Computed values

[r²SCAN] Y2RuF2 (I4/mmm), (100) surface, 5.2 Å film: density of states within about 0.2 eV of the Fermi level = 0.817 states/eV per atom
[rev-vdW-DF2] (10-10) Sc4IrCu2Zn surface (R-3m, #166), 6.6 Å thick: density of states within about 0.2 eV of the Fermi level = 0.799 states/eV per atom